{"compound": "Ag₄Au₃", "space_group": "Immm", "method": "r2SCAN", "E_form [eV atom⁻¹]": -0.07}
{"compound": "SrGe2I6", "space_group": "C2/m", "system": "sheet, 2 layers", "method": "HSE12", "conduction band minimum below the vacuum level [eV]": 3.46}
{"compound": "Zn₂Cd₄MgTe₇", "space_group": "Imm2", "system": "Al_Zn center (site 1 of 2), 1 in every 4 substituted", "method": "HSE06", "remark": "doubtful: the cell isn't fully relaxed", "ΔE_sub [eV]": 1.31}
{"compound": "GeS₂", "space_group": "P4₂/nmc", "system": "Cu_Ge center, 1 in every 8 substituted", "method": "SCAN+rVV10", "remark": "doubtful: the moment doesn't fit the electron count, so bands are partly filled on this k-mesh", "total magnetization of the cell [μ_B]": 1.446, "maximum local spin moment [μ_B]": 0.231}
{"compound": "Ga₂BN₂P (1 0 0)", "space_group": "Imm2", "system": "thickness t = 4.8 Å", "method": "PBEsol", "ionization energy [eV]": 5.27}
{"compound": "γ′-Co₄N", "system": "Mg_Co center (12-fold site), 12.5% Mg-doped", "method": "r2SCAN", "density of states within about 0.4 eV of the Fermi energy [states/eV per atom]": 0.612, "spin polarisation in the vicinity of the Fermi level [%]": -66.16, "total magnetization of the cell [μ_B]": 10.56, "maximum local spin moment [μ_B]": 2.099}
{"compound": "SnGe15", "space_group": "Amm2", "system": "neutral Ge vacancy (site 9 of 11), 32-atom cell, Sn-rich", "method": "PET-OMAD-S (machine-learned potential)", "formation energy E_f [eV]": 2.16}
{"compound": "RuNbTa₂ (1 1 0)", "space_group": "Fm-3m", "system": "thickness t = 9.0 Å", "method": "HISS+SOC", "remark": "doubtful: it includes the strain energy of another functional's geometry", "surface energy per unit area [J m-2]": 2.89}